First-principles data

## diamond cubic silicon, H–C defect pair (H$_\text{i}$–C$_\text{i}$), charge 0, spin 1/2, about C1 symmetry, nucleus: Si with 4 Si at 2.37 to 2.44 Å, 3.34 Å from the atom with the most spin
PBEsol on HSE06 geometries results
spin density integrated over the atom's Voronoi cell: 0.037 electrons

## monoclinic hafnium oxide, Mo on the Hf site, charge -3, spin 1/2, about C1 symmetry, nucleus: Hf with 7 O at 1.99 to 2.41 Å and 1 Mo at 2.74 Å, 2.74 Å from the atom with the most spin
r²SCAN on HSE06 geometries results
remark: this charge is never the stable one
spin density integrated over the atom's Voronoi cell: -0.074 electrons

## 4H-silicon carbide, Ni on the Si site, 4H polytype, charge +1, spin 1/2, on the hexagonal site of Si, about Cs symmetry, nucleus: Si with 4 C at 1.87 to 1.90 Å, 3.13 Å from the atom with the most spin
PBEsol on HSE06 geometries results
spin density integrated over the atom's Voronoi cell: 0.013 electrons

## β-silicon nitride, Fe interstitial defect, charge +1, spin 3/2, about S6 symmetry, nucleus: Si with 4 N at 1.72 to 1.76 Å, 3.47 Å from the atom with the most spin, mean of 6 alike
r²SCAN on HSE06 geometries results
spin density integrated over the atom's Voronoi cell: 0.001 electrons

## low quartz (silica), vacancy–vacancy defect pair (Vac$_\text{Si}$–Vac$_\text{O}$), charge -1, spin 1/2, about C1 symmetry, nucleus: Si with 4 O at 1.60 to 1.62 Å, 6.52 Å from the atom with the most spin
PBEsol on HSE06 geometries results
spin density integrated over the atom's Voronoi cell: 0.002 electrons